We ran HISS on the point defect Si(Y) in cubic Y2O3 (Y site with O coordination number 6 and average bond distance 2.28 Å, supercell moment 0 μB for charge +1, 1 μB for charge 0) (remark: one charge is never the lowest (negative U); the carrier changes its orbital on the way; such barriers missed their lab check, and real ones can be far lower) and found that its Marcus capture barrier (electron capture at charge +1) is 0.03 eV. We ran optB86b-vdW on bilayer MoSSe with the Se–Se interface (S–Mo–Se/Se–Mo–S) and AbA BcB stacking (compressive normal stress of 4 GPa across the layers, letters run bottom to top, capital letters denote anions) (remark: not checked against measurements) and found that its valence band maximum relative to the vacuum above is -5.868 eV and its conduction band minimum relative to the vacuum above is -4.778 eV. We ran LAK with a full core hole on r2SCAN geometries on an O atom (neighbours Ga at 1.87 Å (which has 4 O), Ga at 2.06 Å (5 O), In at 2.12 Å (6 O)) in indium gallium oxide (amorphous, 1 In per 5 Ga) (quenched, defect-free, sample ID 4, 1 eV broadening applied, energy calibrant: measured ZnO peak) (remark: such values missed their lab check; a learned potential made the glass) and found that its onset of the O K-edge absorption (where the cross-section reaches 0.25 Mb) is 531.80 eV, its centroid of the O K-edge absorption (over 528 to 548 eV) is 538.54 eV, its peak energy of the O K-edge absorption (1st of 3 peaks) is 533.6 eV, its peak energy of the O K-edge absorption (2nd of 3 peaks) is 537.8 eV and its peak energy of the O K-edge absorption (3rd of 3 peaks) is 540.5 eV. We ran HISS on Ga on Ge's site next to In on Ge's site in diamond-cubic Ge in Fd-3m (net spin 0 μB at charge 0 and 1 μB at charge -1) (remark: the pair isn't bound at some charges) and found that its mass-weighted displacement ΔQ between the charge states (0/-1) is 2.64 amu^½ Å and its largest displacement of an atom between the charge states (0/-1) is 0.17 Å. We ran r2SCAN on an O atom (bonded to 2 In and 2 Zn; 3.10 Å from the defect) at an O vacancy holding one H (charge +1; as H on metal; the missing O was bonded to 2 In and 2 Zn; nearest metals Zn at 2.0 Å, In at 2.1 Å, In at 2.1 Å, Ga at 3.7 Å and Ga at 3.7 Å) in amorphous multicomponent oxide with In, Ga and Zn cations in a mole ratio of 5:1:6 (remark: such values missed their lab check; a learned potential made the glass; includes a lasting rearrangement of the glass) and found that its quadrupole coupling C_Q of ¹⁷O is 2.14 MHz and its field-gradient asymmetry η is 0.21. We ran a mean-field microkinetic model on RPBE//rev-vdW-DF2 (worse than guessing on published processes) on thermal ALD of Rh on Rh(211) from Rh(cod)Cp, then O2 (doses: 10 Pa for 2 s then 100 Pa for 10 s, with 5 s purges, cod: 1,5-cyclooctadiene) (remark: this model missed its lab check; depends on steps whose barriers are unknown; every site acts as a step edge in the model; the precursor already loosens a ligand as it lands; the model has no sink for the precursor's carbon, so any that stays limits growth; crowding rests on a rough rule; saturation is unsure, as dense layers rebuild the surface; no growth of Rh, with solid RhO2 favoured; that may be false, as this functional puts deposition too far uphill; the cycles swing, perhaps falsely, and their mean is taken) and found that its net Rh growth per cycle (200 °C) is 0.00 atoms/nm². We ran RPBE on BaTiO3 in P4mm (tetragonal perovskite structure, tensile loading in the [111] direction, all other stress components relaxed) (remark: the same calculation in r2SCAN missed its lab check; in r2SCAN the structure is unstable, or nearly so, even before it's strained; the structure may change to another form before the highest stress; earlier instabilities weren't tested) and found that its ideal tensile strength (first peak of the true stress) is 6.05 GPa. We ran rev-vdW-DF2 on an ordered monolayer of the carboxylic acid C13H10O2 (R-COOH → RCOO* + ½ H2, R = biphenyl-4-yl) on bare NiAl(110) (4.33 molecules per nm², 2 per cell) (remark: this kind of calculation missed its lab check) and found that its monolayer thickness (from the uncoated surface's top atom to the molecules', not counting H) is 11.0 Å. We ran collision theory for hard spheres 5 Å across on the gas-phase oxidative addition IrH(PF3)3 + SiH2Cl2 → IrH2(SiHCl2)(PF3)3 (remark: not checked against measurements; no saddle was found, and the real rate may be far lower; may be far slower at low pressure) and found that its log10 of an upper bound on the rate constant in cm³ molecule⁻¹ s⁻¹ (100 °C, high-pressure limit) is -9.6, its log10 of an upper bound on the rate constant in cm³ molecule⁻¹ s⁻¹ (200 °C, high-pressure limit) is -9.6, its log10 of an upper bound on the rate constant in cm³ molecule⁻¹ s⁻¹ (300 °C, high-pressure limit) is -9.5 and its log10 of an upper bound on the rate constant in cm³ molecule⁻¹ s⁻¹ (400 °C, high-pressure limit) is -9.5. When the Cl(O)–F(i) pair in monoclinic ZrO2 (charge +1, spin 1/2, on the O site with 3 Zr at a mean 2.09 Å, about C1 symmetry, nucleus: O with 3 Zr at 2.05 to 2.16 Å, 4.6 Å from the atom with the most spin) is calculated with PBEsol on HSE06 geometries (remark: this charge is never the stable one), the isotropic ¹⁷O hyperfine coupling a is -5.55 MHz, the axial ¹⁷O hyperfine coupling b (A∥ = a + 2b) is -11.0 MHz, the quadrupole coupling eQVzz/h of ¹⁷O is -0.54 MHz and the net spin on the atom (in its Voronoi cell) is 0.071 electrons. We ran RPBE on r2SCAN geometries on the point defect Ag(i) in TaN in P-62m (remark: not checked against measurements; may not be converged with the cell's size; it pushes an atom of N off its site) and found that its solution energy (against bulk Ag) is 9.78 eV. We ran r2SCAN on Mg on B's site next to interstitial H in h-BN in P63/mmc (at the measured lattice, charge +1, C1 but nearly Cs symmetry, local vibrational mode: the only one, mainly a stretch of N-H) and found that its harmonic wavenumber is 3431 cm-1, its harmonic wavenumber (D in place of the defect's H) is 2509 cm-1 and its harmonic wavenumber (¹⁵N in place of ¹⁴N at an N 1.02 Å from the defect's H) is 3423 cm-1. We ran HSE06 on V_Ga near the interface of Al2O3 on Ga-terminated GaAs(001) (interface 1 (Al2O3 on the upper cation-terminated (001) face of GaAs), 0.1 Å into GaAs, bonded to 2 As + 3 O) (remark: one site in one model) and found that its net spin moment (charge state -3) is 0.00 μB and its shortest distance across the vacancy, O-O (charge state -3) is 2.97 Å. When a single Bi atom adsorbed on Pd(100) is calculated with transition-state theory on RPBE with PBEsol's prefactor (remark: the same calculation in r2SCAN+rVV10 missed its lab check on barriers; the program warned about an electronic state; the slab's magnetism may be an artefact), the rate per path of hopping in the easiest direction (25 °C) is 0.00056 s⁻¹, the rate per path of hopping in the easiest direction (100 °C) is 0.76 s⁻¹, the rate per path of hopping in the easiest direction (250 °C) is 2800 s⁻¹ and the rate per path of hopping in the easiest direction (400 °C) is 260000 s⁻¹. When the point defect Re(Si) in alpha-quartz SiO2 in P3221 (charge +1, spin 1, about C2 symmetry, nucleus: O with 2 Si at 1.60 to 1.62 Å, 4.14 Å from the atom with the most spin, mean of 2 alike) is calculated with DD-PBE0 on HSE06 geometries, the isotropic ¹⁷O hyperfine coupling a is -0.61 MHz, the axial ¹⁷O hyperfine coupling b (A∥ = a + 2b) is -0.25 MHz, the quadrupole coupling eQVzz/h of ¹⁷O is -5.31 MHz and the net spin on the atom (in its Voronoi cell) is 0.001 electrons. We ran harmonic transition-state theory on RPBE//rev-vdW-DF2 on the reaction Ru(CH3)Cp(CO)2* → Ru(CH3)(CO)2* + (Cp)* on Ru(0001) precovered with 7.5 CO per nm² (lateral cell area: 1.59 nm²) (remark: the barrier may be too high, as the path starts above the reactants' lowest state; the path may rise further; only an estimate, as no saddle converged; may be too fast, as any rise to the separated fragments isn't counted) and found that its log10 of the reaction probability per collision from the gas (300 °C, if the layer doesn't block it) is -35.2. When an O atom (bonded to 1 Ga and 2 Zn; to 1 Ga and 3 Zn without the defect; 3.89 Å from the defect) at interstitial H (charge +1; as a hydroxyl; nearest metals Zn at 2.4 Å, Zn at 2.4 Å, Zn at 2.4 Å, Zn at 2.7 Å and Ga at 2.7 Å) in gallium zinc oxide (amorphous, 1 Ga per 1 Zn) is calculated with LAK on r2SCAN geometries (remark: such values missed their lab check; a learned potential made the glass), the quadrupole coupling C_Q of ¹⁷O is -3.69 MHz. We ran DD-PBE0 on HSE06 geometries on the Zn(Ga)–Zr(Ga) pair in monoclinic Ga2O3 (charge +1, spin 1/2, on the Ga site with 4 O at a mean 1.84 Å and the Ga site with 6 O at a mean 2.00 Å, about C1 symmetry, nucleus: Ga with 4 O at 1.81 to 1.90 Å, 1.9 Å from the atom with the most spin) (remark: the isotropic part lacks core polarization) and found that its isotropic ⁶⁹Ga hyperfine coupling a is -61.5 MHz and its axial ⁶⁹Ga hyperfine coupling b (A∥ = a + 2b) is -0.92 MHz. When Pd diffusion by exchange with a vacancy in Ti2CN in I41/amd (ordered alloy, substitutional on the Ti site, paired with a Ti vacancy) is calculated with r2SCAN (remark: not checked against measurements; activation energies built on it missed their lab check), the migration barrier (in all three dimensions) is 3.73 eV and the top of the highest hop in which the guest moves (above the lowest guest-vacancy pair) is 1.63 eV. We ran PBEsol + Kubo-Greenwood on Co randomly substituted for Cu in Cu in Fm-3m (defect-to-lattice-site ratio 2.9:100, initial spin moments aligned parallel, no thermal displacements, directional average, majority and minority spin channels as parallel resistors) (remark: spin mixing could raise it severalfold; functionals differ widely on it; a cell was relaxed with other moments than it ended with) and found that its residual resistivity is 2.9 μΩ cm and its residual resistivity per defect concentration is 1.0 μΩ cm per % of sites. We ran DD-r2SCAN on Mo on Ti's site in tetragonal SrTiO3 in I4/mcm (net spin 1 μB at charge +1 and 2 μB at charge 0) (remark: the carrier changes its orbital on the way; depends on the cell's size; may include a distortion of the host itself; from an extrapolated curve; such barriers missed their lab check, and real ones can be far lower) and found that its classical capture barrier from the configuration-coordinate curves (hole capture at charge 0) is 1.11 eV. We ran PBEsol ΔSCF on r2SCAN geometries on As on Ga's site next to Sn on Ga's site in zinc-blende GaAs in F-43m (charge +1, atom: Ga with 4 As at 2.44 to 2.47 Å, 4.0 Å from the defect) (remark: such values missed their lab check, which had only other elements; one k-point can split like atoms by about 0.3 eV) and found that its core-level Ga 2p binding-energy shift (relative to the perfect crystal) is 0.28 eV. We ran r2SCAN on an O atom (bonded to 3 In and 1 Ga; 3.10 Å from the defect) at interstitial H (charge +1; as a hydroxyl; nearest metals In at 2.5 Å, In at 2.5 Å, In at 2.8 Å, In at 3.0 Å and In at 3.1 Å) in indium gallium oxide (amorphous, 2 In per 1 Ga) (remark: such values missed their lab check; a learned potential made the glass; the sign means little, as η is near 1) and found that its quadrupole coupling C_Q of ¹⁷O is 2.87 MHz and its field-gradient asymmetry η is 0.96. We ran r2SCAN ΔSCF on r2SCAN+rVV10 geometries on a Si atom (bonded to H and 3 N) of intact adsorbed SiH(NMe2)3 on bare (0001)-oriented cobalt surface (surface coverage 1.19 nm⁻²) (remark: not checked against measurements; at best metastable, as a reacted form is lower) and found that its core-level Si 2p3/2 binding-energy shift (relative to Si bonded to H and 3 N in gaseous SiH(NMe2)3, after adding the adsorbate-free surface's work function) is 0.07 eV, its initial-state part of the Si 2p3/2 shift (relative to Si bonded to H and 3 N in gaseous SiH(NMe2)3, after adding the adsorbate-free surface's work function) is 2.18 eV and its final-state (screening) part of the Si 2p3/2 shift (relative to Si bonded to H and 3 N in gaseous SiH(NMe2)3, after adding the adsorbate-free surface's work function) is -2.11 eV. When an individual In adatom at the Pt(111) B-step with triangular microfacets is calculated with PBEsol (remark: the same calculation in r2SCAN+rVV10 missed its lab check on metal adatoms), the adsorption energy at the step's foot, from the free atom (negative if bound) is -4.647 eV. When diffusion of the interstitial O along the coincidence interface of Al3Sc(111) with N-terminated wurtzite AlN(000-1) (lattices matched 4:13 by surface cells, in-plane rotation 13.9°, AlN lattice strained to fit by 3.2% and 3.2%) is calculated with r2SCAN (remark: this method missed its lab check; an idealized interface), the segregation energy from the same defect in bulk Al3Sc (negative if bound) is -1.90 eV. We ran r2SCAN+rVV10 on P21/c Hf0.5Zr0.5O2 co-doped with 6.25% Al on the cation sublattice and 3.12% F on the anion sublattice (0 GPa, Hf15Zr15Al2O62F2 quasirandom supercell, single configuration) and found that its mean Born effective charge of Al is 3.39 e, its mean Born effective charge of Hf is 5.12 e, its mean Born effective charge of Zr is 5.21 e, its mean Born effective charge of O is -2.56 e and its mean Born effective charge of F is -1.48 e. When the point defect As(O) in c-In2O3 (spin magnetic moments of 0 and 1 μB in charge states +3 and +2, respectively, metastable in charge state +3) is calculated with DD-r2SCAN (remark: it has rearranged away from the named sites; a lower electronic state was found; one charge is never the lowest (negative U); one vibration describes it poorly; from an extrapolated curve; such barriers missed their lab check, and real ones can be far lower), the classical capture barrier from the configuration-coordinate curves (electron capture at charge +3) is 0.29 eV and the Marcus capture barrier (electron capture at charge +3) is 0.16 eV. When the Mg(Si)–O(C) pair in 4H-SiC in P63mc (ground-state structure at each charge state q) is calculated with HSE06 (remark: not checked against measurements), the transition level above the valence band top at a hydrostatic volume change of -1.5% (0/-1) is 3.057 eV, the transition level above the valence band top at a hydrostatic volume change of +1.5% (0/-1) is 2.926 eV, the transition level above the valence band top at -2% biaxial strain in the (001) plane (0/-1) is 2.929 eV, the transition level above the valence band top at +2% biaxial strain in the (001) plane (0/-1) is 2.891 eV, the transition level above the valence band top at -1% strain under uniaxial stress along [100] in the most favourable orientation (0/-1) is 2.915 eV and the transition level above the valence band top at +1% strain under uniaxial stress along [100] in the most favourable orientation (0/-1) is 2.947 eV. When a technetium-on-gallium substitution in wurtzite GaN (charge +2, spin 1, about C3v symmetry, nucleus: Ga with 4 N at 1.94 to 1.95 Å, 5.24 Å from the atom with the most spin) is calculated with DD-PBE0 on HSE06 geometries, the quadrupole coupling eQVzz/h of ⁶⁹Ga is -1.89 MHz and the net spin on the atom (in its Voronoi cell) is 0.000 electrons. When one S atom on free-standing graphene with a trivacancy is calculated with r2SCAN+rVV10 (remark: r2SCAN+rVV10 missed the one such barrier measured; bonds of the sheet break open; the top is a crossing of two spin states, not a saddle), the energy relative to the free atom (at the transition state for passing through) is -5.61 eV and the energy relative to an adatom on the pristine sheet (at the transition state for passing through) is -5.04 eV. We ran LAK with a full core hole on r2SCAN geometries on an O atom (of a hydroxyl; neighbours Zn at 2.05 Å (which has 5 O), In at 2.20 Å (6 O); H at 0.969 Å; 0.97 Å from the defect) at interstitial H (charge +1; as a hydroxyl; nearest metals Zn at 2.4 Å, In at 2.6 Å, In at 2.8 Å, In at 2.8 Å and In at 3.4 Å) in indium zinc oxide (amorphous, 2 In per 1 Zn) (spectral broadening 1 eV, measured ZnO peak used as the energy calibration standard) (remark: such values missed their lab check; a learned potential made the glass; includes a lasting rearrangement of the glass) and found that its onset of the O K-edge absorption (where the cross-section reaches 0.25 Mb) is 532.46 eV, its centroid of the O K-edge absorption (over 528 to 548 eV) is 538.93 eV, its peak energy of the O K-edge absorption (1st of 2 peaks) is 535.3 eV and its peak energy of the O K-edge absorption (2nd of 2 peaks) is 538.6 eV.